Calculated properties

1. tetragonal ZrTaC2 (P4mm, no. 99), on the lattice of TiTaC2: MS2 theoretical energy band gap 0.0 eV
2. tetragonal TiTaAl6 (P4/mmm, no. 123): hybrid DFT (HSE06) theoretical energy band gap 0.0 eV
3. GaB2NP2 (P3m1), on the lattice of GaB2NAs2: DFT (r2SCAN) theoretical energy band gap 0.9 eV
4. trigonal SnGeCO6 (P312, no. 149): optB88-vdW theoretical energy band gap 0.6 eV
5. monoclinic CoPdNi4 (P2/m, no. 10): WC theoretical energy band gap 0.0 eV
6. cubic Zn3PtSn8 (Pm-3m, no. 221): DFT (LDA) theoretical energy band gap 0.0 eV
7. trigonal MgCd2Zn5Te8 (P3m1, no. 156): SCAN0 theoretical energy band gap 2.7 eV
8. hexagonal Sc2CSb (P6_3/mmc, no. 194), on the lattice of Ti2CSb: hybrid DFT (HSE06) theoretical energy band gap 0.0 eV
9. HgSnSe (Cmme), +2% biaxial strain in the (001) plane: rev-vdW-DF2 theoretical energy band gap 0.0 eV
10. BaCa2O3 (Immm), on the lattice of BaSr2O3: DFT (LDA) theoretical energy band gap 2.2 eV
11. trigonal HgZn3Se2Te2 (P3m1, no. 156), +3% uniaxial strain along [11-20]: hybrid DFT (HSE06) theoretical energy band gap 0.5 eV
12. orthorhombic TaNbCN (Pmma, no. 51): DFT (LDA) theoretical energy band gap 0.0 eV
13. tetragonal MoGeAs (P4/nmm, no. 129), on the lattice of NbGeAs: hybrid DFT (HSE06) theoretical energy band gap 0.0 eV
14. orthorhombic In2O3 (Pnma, no. 62): GW (G0W0@r2SCAN) theoretical energy band gap 1.3 eV; vs expt.: In2O3 (Ia-3): optical gap = 3.7 eV
15. CdZn2O3 (P3m1): DFT-PBEsol theoretical energy band gap 0.0 eV
16. MoFe2GaN (P4/mmm): r2SCAN+rVV10 theoretical energy band gap 0.0 eV
17. orthorhombic Zr2VB4 (Immm, no. 71), +2.4% biaxial strain in the (001) plane, other dimensions held: DFT (r2SCAN) theoretical energy band gap 0.0 eV
18. monoclinic LaY4Ta2O12 (Cm, no. 8): HISS+SOC (remark: doubtful: a missing or small moment may come from starting with too little spin, or none) theoretical energy band gap 0.0 eV
19. rhombohedral RbYTe2 (R-3m, no. 166): DFT (LDA) theoretical energy band gap 1.2 eV
20. PdNi2Sn4 (R-3m): hybrid DFT (HSE06) theoretical energy band gap 0.0 eV
21. Al2In2N2PAs (Pmm2), +1% biaxial strain in the (100) plane: hybrid DFT (HSE06) theoretical energy band gap 0.0 eV
22. trigonal InGa3As3Sb (P3m1, no. 156): WC theoretical energy band gap 0.0 eV
23. tetragonal Al3NAs2 (I-4m2, no. 119), at 16 GPa: AK13 theoretical energy band gap 1.4 eV
24. trigonal RbNaTeBr6 (P312, no. 149): DD-RSH-CAM theoretical energy band gap 4.5 eV